Calculated properties

* Ag4 S1 Se3 Te4 Y4 in Cm, no. 8: MACE-MPA-0 (machine-learned potential) mean atomic volume 27.4 Å^3/atom
* H2Cd2O3 in P-3m1, sheet, 2 layers: HSE06+D3 theoretical band gap 2.31 eV